Calculated properties

* (F + H)/Si(111) at coverages θ_F = 2/3 and θ_H = 1/3: GGA-PBEsol E$_{graft}$ -0.544 eV per site